Calculations on a gain peak (mostly the bend of NH bonded to C and two W; the lower in wavenumber of 2 such) in the infrared difference spectrum (after less before, reacting groups only, field normal to the surface, 20 cm-1 line width) of the step aniline → NHPh* + H* (aniline dissociates at a bond to H) on adsorbate-free W(110) (computational cell 1.1 nm² in area) with r2SCAN+rVV10 (remark: not checked against measurements; the product may have lower forms) yield an infrared intensity gained (per cell, as that of one line of the same height) of 1.8 km/mol.

With r2SCAN on HSE06 geometries, we obtain for the tantalum-zirconium pair (Ta_Hf–Zr_Hf) in HfO2 (hafnium oxide) [Pca2_1] (charge 0, spin 1/2, about C1 symmetry, nucleus: Zr with 7 O at 2.04 to 2.28 Å, part of the defect, 3.77 Å from the atom with the most spin) (remark: not checked against measurements; the electron may be partly the host's own) a quadrupole coupling eQVzz/h of ⁹¹Zr of 18.0 MHz.

With HISS, we obtain for C on O's site next to a vacancy of O in beta-Ga2O3 [C2/m] (on the O site with 3 Ga neighbours at a mean 1.91 Å and the O site with 4 Ga neighbours at a mean 2.01 Å, net spin 1 μB at charge +1 and 0 μB at charge 0, in a metastable form at charge +1) (remark: one charge is never the lowest (negative U); the host also self-traps holes; such barriers missed their lab check, and real ones can be far lower) a Marcus capture barrier (hole capture at charge 0) of 0.43 eV.

With HISS, we obtain for C replacing O, plus added F, near the interface of an amorphous HfO2 layer on amorphous InGaZnO4 (0.9 Å into the a-InGaZnO4 from interface 1) (remark: one site in one model; includes a wider rearrangement of the stack; an unsure charge correction; not checked against measurements) a binding energy (positive if bound) relative to a free F atom (charge +3 before and after) of 5.07 eV and a binding energy (positive if bound) relative to a free F atom (Fermi level at the CBM of amorphous InGaZnO4) of 4.07 eV.